DFT results

When the reaction [C2H6N]* + RuCpEt(CO)2 → [C2H6N]Ru(C5H5)Et(CO)* + CO (RuCpEt(CO)2 = dicarbonyl(cyclopentadienyl)(ethyl)ruthenium) at a full inhibitor layer of bis(dimethylamino)dimethylsilane (bound by SiMe2(NMe2)2 → SiC4H12N* + C2H6N*; 1.1 per nm²), less one molecule per cell, on bare TiN(100) surface (cell footprint 1.78 nm²) is calculated with r²SCAN+rVV10 (remark: not checked against measurements), the reaction energy from the separated reactants to the adsorbed products is 1.07 eV and the reaction energy between isolated reactants and isolated products is 0.98 eV.

When TiCl4 adsorbed on a full inhibitor layer of (dimethylamino)trimethylsilane (bound by SiMe3(NMe2) + H* → SiC3H9* + C2H7N; 3.4 per nm²) on amorphous TiO2 with 4.1 OH per nm² (1.46 nm² cell) is calculated with r²SCAN+rVV10 (remark: one patch of a glass that a learned potential made), the shortest Cl–Ti distance between the molecule and the surface (Cl in the molecule, Ti in the surface) is 2.54 Å, the shortest Ti–O distance between the molecule and the surface (Ti in the molecule, O in the surface) is 1.99 Å, the height of the precursor's Ti relative to the undisturbed layer's topmost non-H atom is -3.3 Å and the net Bader charge of the adsorbed molecule is -0.19 e.

When (cyclopentadienyl)tris(dimethylamido)hafnium adsorbed on a full inhibitor layer of octylphosphonic acid (bound by OctPO3H2 + OH* → PC8H18O3* + H2O; 4.1 per nm²) on OH-terminated amorphous SiO₂ (4.1 OH nm⁻²) (cell footprint 1.45 nm²) is calculated with r²SCAN+rVV10 (remark: not checked against measurements; one patch of a glass that a learned potential made; the slab has a lower form), the adsorption energy of the intact molecule, negative when bound is -0.69 eV.

When the reaction Al(iBu)3 → Al(iBu)2* + iBu* (Al(iBu)3 = triisobutylaluminium) at a full inhibitor layer of aniline (bound by aniline → C6H6N* + ½ H2; 2.7 per nm²), less one molecule per cell, on W (110), bare (surface cell area 1.48 nm², p = 10 Pa) is calculated with transition-state theory on rev-vdW-DF2//r²SCAN+rVV10 (remark: not checked against measurements; from a constrained structure, not a true saddle; with estimated vibrations), the Arrhenius activation energy for reaction from the adsorbed state (250 °C) is 0.55 eV, the log10(k/s⁻¹) from the adsorbed state at 250 °C is 6.4, the base-10 logarithm of the reverse rate coefficient in s⁻¹ at 250 °C is 6.1 and the log10 of the forward turnover frequency in s⁻¹ at 250 °C, neglecting the reverse reaction is 4.2.

We ran rev-vdW-DF2//r²SCAN+rVV10 on tris(acetylacetonato)ruthenium adsorbed on a full inhibitor layer of acetic acid (bound by AcOH → C2H3O2* + ½ H2; 7.6 per nm²), less one molecule per cell, on Ru (0001), bare (cell footprint 1.57 nm²) (remark: not checked against measurements) and found that its adsorption energy of the intact molecule, negative when bound is -0.94 eV.

We ran transition-state theory on optB88-vdW//r²SCAN+rVV10 on the reaction Si(OH)(OtBu)3 → Si(OtBu)3* + OH* (Si(OH)(OtBu)3 = tris(tert-butoxy)(hydroxy)silane) at a full inhibitor layer of aniline (bound by aniline → C6H6N* + ½ H2; 2.6 per nm²), less one molecule per cell, on Mo (110), bare (surface cell area 1.54 nm², p = 10 Pa) (remark: not checked against measurements; from a constrained structure, not a true saddle; the product can fall back, so it assumes a further step that takes 1 s; with estimated vibrations) and found that its log₁₀ of the net reaction rate per surface site (s⁻¹) at 150 °C, side reactions ignored is -7.7, its log₁₀ of the net reaction rate per surface site (s⁻¹) at 250 °C, side reactions ignored is -6.0 and its log₁₀ of the net reaction rate per surface site (s⁻¹) at 350 °C, side reactions ignored is -7.6.

We ran ωB97M-V//r²SCAN+rVV10 on H2O adsorbed on a full inhibitor layer of 1,2,4-triazole (bound by triazole + OH* → C2H2N3* + H2O; 4.2 per nm²) on amorphous HfO2 with 6.7 OH per nm² (1.19 nm² cell) (remark: r2SCAN+rVV10 missed its lab check on layers' densities and losses; one patch of a glass that a learned potential made) and found that its adsorption energy of the intact molecule, negative when bound is -1.00 eV.

When the reaction RuO4 → RuO3(Cl)* + O* (insertion of its Ru=O into the surface's bond to Cl, with what it took from the surface in brackets, in which further bonds part too) on Cl(0.5 ML, fourfold hollow)/Cu(100) in a c(2×2) structure (cell footprint 1.01 nm²) is calculated with RPBE//r²SCAN+rVV10 (remark: not checked against measurements; other bonds change too), the reaction energy from the separated reactants to the adsorbed products is 1.65 eV.

When the reaction Ru(acac)2(CO)2 → RuC12H14O6* (in which the surface's O-H bond parts; Ru(acac)2(CO)2 = bis(acetylacetonato)dicarbonylruthenium) on native oxide of Co metal (wurtzite CoO(0001) model, 5.7 bridging OH groups per nm²) (cell footprint 1.40 nm²) is calculated with HSE06-D3(BJ)//r²SCAN+rVV10 (remark: r2SCAN+rVV10 missed its lab check on barriers; a lower, reacted state exists), the activation barrier from the adsorbed state is 1.03 eV.

We ran rev-vdW-DF2//r²SCAN+rVV10 on the reaction Mo(PhEt)(PhEt·H)* + H2 → MoH(PhEt)* + PhEt·H2 on amorphous Ta₂O₅ surface with an OH density of 4.7 nm⁻² and chemisorbed O-Mo(PhEt)(PhEt·H)* formed when Mo(PhEt)2 reacts at O-H* with H transferred to one ethylbenzene ligand (cell footprint 1.27 nm²) (remark: not checked against measurements; a lower path may exist; a structure isn't fully relaxed; one patch of a glass that a learned potential made; the precursor's own reaction is doubtful; the reference surface isn't in its lowest form; the saddle may be that of another motion; the slab has a lower form; the surface rearranged as it relaxed) and found that its apparent activation energy relative to the separated reactants is 0.73 eV.

We ran HSE06-D3(BJ)//r²SCAN+rVV10 on the reaction SiH3Cl → SiH3* + Cl* (with one of the surface's OH pulled off it and onto the Si in the product's settled form, so that the unit has no bond to the surface) on OH-terminated amorphous Al₂O₃ (7.2 OH nm⁻²) (cell footprint 1.11 nm²) (remark: r2SCAN+rVV10 missed its lab check on barriers; a lower path may exist; includes a surface proton's move; one patch of a glass that a learned potential made; the slab has a lower form) and found that its activation barrier from the adsorbed state is 1.29 eV.

When the reaction RuCp2 → Ru(C5H5)* + C5H5* (RuCp2 = bis(cyclopentadienyl)ruthenium) on Co (0001), bare (cell footprint 0.84 nm²) is calculated with RPBE//r²SCAN+rVV10 (remark: r2SCAN+rVV10 missed its lab check on barriers; a higher saddle may lie on the way; crowded by its periodic images), the apparent activation energy relative to the separated reactants is 1.80 eV.

When the reaction N-H* + Hf(NEtMe)4 → N-Hf(NEtMe)3* + HNEtMe (Hf(NEtMe)4 = tetrakis(ethylmethylamido)hafnium) on amorphous Si3N4 with 4.3 F and 4.3 NH per nm² (1.16 nm² cell) is calculated with r²SCAN+rVV10 (remark: crowded by its periodic images; one patch of a glass that a learned potential made; the slab has a lower form), the Bader charge of the reacting H atom at the transition state is 0.49 e and the Bader charge of the reacting Hf atom at the transition state is 2.43 e.